First-principles data

formula & symmetry & case & functional & polaron self-trapping energy [eV] & Et − Ev [eV] & strain energy of the distorted lattice [eV] \\
\hline
Na3Ag3W2O6F6 & R-3, rhombohedral & self-trapped hole (STH) & r2SCAN meta-GGA & 0.71 & 1.50 & 0.79 \\